tetragonal La<sub>2</sub>GeMoO<sub>8</sub> (I-4), element: Mo
functional: r2SCAN, harmonic
lowest optical phonon at Γ (negative if imaginary) by r2SCAN: 76 cm⁻¹
highest phonon at Γ without the LO shift by r2SCAN: 901 cm⁻¹
lowest phonon among the waves that double the cell (negative if imaginary) by r2SCAN: -37 cm⁻¹
most imaginary phonon (negative, or 0 if there is none) by r2SCAN: -37 cm⁻¹
top of the phonon spectrum by r2SCAN: 901 cm⁻¹

orthorhombic NaHgAs (Pbcm), element: Na
functional: r2SCAN+rVV10, harmonic
lowest optical phonon at Γ (negative if imaginary) by r2SCAN: 16 cm⁻¹
highest phonon at Γ without the LO shift by r2SCAN: 232 cm⁻¹
lowest phonon among the waves that double the cell (negative if imaginary) by r2SCAN: 13 cm⁻¹
most imaginary phonon (negative, or 0 if there is none) by r2SCAN: 0 cm⁻¹
top of the phonon spectrum by r2SCAN: 238 cm⁻¹
mean phonon frequency by r2SCAN: 110 cm⁻¹

orthorhombic K<sub>2</sub>TaSbO<sub>6</sub> (Imma), element: Sb
functional: r2SCAN, harmonic
lowest optical phonon at Γ (negative if imaginary) by r2SCAN: 53 cm⁻¹
highest phonon at Γ without the LO shift by r2SCAN: 870 cm⁻¹
lowest phonon among the waves that double the cell (negative if imaginary) by r2SCAN: 51 cm⁻¹
most imaginary phonon (negative, or 0 if there is none) by r2SCAN: 0 cm⁻¹
top of the phonon spectrum by r2SCAN: 878 cm⁻¹
mean phonon frequency by r2SCAN: 338 cm⁻¹

tetragonal ThAu<sub>2</sub>Al<sub>2</sub> (I4/mmm), element: Au
functional: r2SCAN, harmonic
lowest optical phonon at Γ (negative if imaginary) by r2SCAN: 59 cm⁻¹
highest phonon at Γ without the LO shift by r2SCAN: 300 cm⁻¹
lowest phonon among the waves that double the cell (negative if imaginary) by r2SCAN: 48 cm⁻¹
most imaginary phonon (negative, or 0 if there is none) by r2SCAN: 0 cm⁻¹
top of the phonon spectrum by r2SCAN: 316 cm⁻¹
mean phonon frequency by r2SCAN: 157 cm⁻¹